formula, system, theory, remark, result
amorphous 1:3:6 indium-gallium-zinc oxide, "Zn atom (bonded to 3 O; 2.50 Å from the defect) at interstitial H (charge -1; as a hydroxyl; nearest metals Zn at 2.5 Å, Zn at 2.5 Å, Zn at 2.6 Å, Zn at 2.8 Å and Zn at 3.0 Å)", HSE06 on r2SCAN geometries, "such values missed their lab check; a learned potential made the glass; it may ionize in a larger cell; metals trap two of the electrons, and in HSE06 such forms are almost never as stable as charge +1", ⁶⁷Zn quadrupolar coupling constant C_Q 19.3 MHz
gas-phase dissociative ionization e⁻ + Ni(dmamp) → Ni + dmamp⁺ (rearranged) + 2 e⁻, dmamp: 1-dimethylamino-2-methyl-2-propoxo, ωB97M-V//ωB97X-D3(BJ), not checked against measurements; the double hybrid and the other functionals disagree, thermochemical threshold at 0 K 8.39 eV
gaseous SiH3(StBu)⁺, "doublet, cation of: (tert-butanethiolato)silane", ωB97X-D3(BJ), -, zero-point vibrational energy 4.056 eV
Si-terminated IrSi(011) with adsorbed cyclo[C(CH)CCCHCH] (axes b < a < c), -, RPBE//rev-vdW-DF2, the same calculation in rev-vdW-DF2 missed its lab check, formation energy ΔE_f with respect to gaseous CH₄ and H₂ 9.03 eV